* amorphous InGaZnO4, In atom (bonded to 4 O and 1 H; to 6 O without the defect; 1.91 Å from the defect) at an O vacancy holding one H (charge -1; as H on metal; the missing O was bonded to 3 In and 1 Zn; nearest metals In at 2.1 Å, Zn at 2.3 Å, In at 2.5 Å, In at 2.8 Å and Ga at 3.0 Å): HSE06 on r²SCAN geometries (remark: such values missed their lab check, which had only other elements; a learned potential made the glass; it may ionize in a larger cell; metals trap two of the electrons, and in HSE06 such forms are almost never as stable as charge +1; includes a lasting rearrangement of the glass; the sign means little, as η is near 1) ¹¹⁵In quadrupolar coupling constant C_Q -257 MHz